## low-density amorphous structure of InGaZnO4 at 5.53 grams per cubic centimetre, O atom (bonded to 1 In and 2 Zn; 3.29 Å from the defect) at an O vacancy (charge 0; the missing O was bonded to 2 Ga and 2 Zn; nearest metals Ga at 1.2 Å, Zn at 1.8 Å, Zn at 1.9 Å, Ga at 2.6 Å and Ga at 2.9 Å)
HSE06 on r2SCAN geometries results
remark: such values missed their lab check; a learned potential made the glass
C_Q(¹⁷O): 5.16 MHz